Calculated properties

ordered Hf1.5Ti1.5Si2 (Amm2); PBEsol; energy of formation -0.82 eV per atom
AsP2S6 (P-31m); vdW-DF3-opt1; energy of formation -0.18 eV per atom
CdPb2Se3 (P-3m1); r2SCAN+rVV10+SOC (remark: doubtful: it includes the strain energy of another functional's geometry); energy of formation -0.59 eV per atom
ordered MoS0.5Se1.5 (Pmn2_1); r2SCAN+rVV10+SOC; energy of formation -0.83 eV per atom
Ta3VPd4 (I4mm); PBEsol; energy of formation -0.31 eV per atom
MoNb2Zn (P4/mmm); rev-vdW-DF2 (remark: doubtful: it includes the strain energy of another functional's geometry); energy of formation -0.07 eV per atom
AsRhTe (Pca2_1); HSE06; energy of formation -0.73 eV per atom
In4GaAs3Sb2 (Cm); r2SCAN; energy of formation -0.31 eV per atom
La3PtTe2 (I4/mmm); rev-vdW-DF2 (remark: doubtful: it includes the strain energy of another functional's geometry); energy of formation -1.36 eV per atom
CrGaS3 (Cmc2_1); r2SCAN+rVV10; energy of formation -0.99 eV per atom
CaGa3Ru2 (Cmcm); PBEsol; energy of formation -0.38 eV per atom
BaCa6Se8Sr (Imm2); r2SCAN; energy of formation -2.29 eV per atom
TaPd8 (I4/mmm); r2SCAN; energy of formation -0.34 eV per atom
Au3BrCl2Te6 (P1); PBEsol+D3(BJ) (remark: doubtful: it includes the strain energy of another functional's geometry); energy of formation -0.19 eV per atom
Nb8Sn (I4/mmm); HSE06 (remark: doubtful: it includes the strain energy of another functional's geometry); energy of formation -0.07 eV per atom
Ir10MoV (Imm2); SevenNet-0 (machine-learned potential); energy of formation -0.27 eV per atom
Ru9Ir5 (P3m1); PET-OMat-S (machine-learned potential); energy of formation -0.01 eV per atom
BaIrS2 (Cmcm); vdW-DF-cx; energy of formation -1.27 eV per atom
AlGaO3 (P6_1); r2SCAN+D3(BJ) (remark: doubtful: it includes the strain energy of another functional's geometry); energy of formation -2.53 eV per atom
MgPb7S4Se4 (Cm); PET-OMAD-S (machine-learned potential); energy of formation -0.62 eV per atom
Ca4GeSnTe6 (C2/m); HSE06; energy of formation -1.25 eV per atom
HgSe3Sn2 (C2/c); r2SCAN (remark: doubtful: it includes the strain energy of another functional's geometry); energy of formation -0.28 eV per atom
Sc4SnBiN2 (P-6m2); HSE06 (remark: doubtful: it includes the strain energy of another functional's geometry); energy of formation -1.30 eV per atom
Bi2Se3O10 (C2/c); LDA (remark: doubtful: it includes the strain energy of another functional's geometry); energy of formation -1.24 eV per atom